Calculated properties

Compound & System & Functional & Mean bond length from Ni to water [Å] & Mean number of hydrogen bonds donated to the outer waters & Mean number of hydrogen bonds accepted from the outer waters \\
\hline
[Ni(H2O)6]2+ (solvent: water) & octahedral, triplet & B3LYP-D4/C-PCM with 12 explicit outer waters & 2.108 & 12 & 5.3 \\
[Ni(H2O)6]³⁺(aq) & octahedral, doublet & B3LYP-D4/C-PCM with 12 explicit outer waters & 1.971 & 12 & 2 \\